Simulation summary

Formula  Theory  C adsorption energy (RPBE) [eV]
(111) CrB-type nickel monoboride surface  RPBE  2.88